Calculated properties

BaNbNdO6V [P-42_1m, no. 113]
functional: r²SCAN
formation energy per atom: -3.10 eV atom⁻¹

ScZr2Ir2AgSnSb2 [Imm2]
functional: HSEsol
formation energy per atom: -0.94 eV atom⁻¹